NiCuTe [F-43m], -2% biaxial strain in the (001) plane | DFT (r2SCAN) | lowest optical phonon at the zone centre (negative if imaginary): 105.9 cm⁻¹
AlGa₅Sb₆ [P3m1, No. 156] | DFT (r2SCAN) | lowest optical phonon at the zone centre (negative if imaginary): 30.05 cm⁻¹ | mean lattice thermal conductivity at 300 K: 27.78 W/(m K) | lattice thermal conductivity across the c axis at 300 K: 31.05 W/(m K) | mean lattice thermal conductivity at 300 K with a single isotope of each element: 28.33 W/(m K)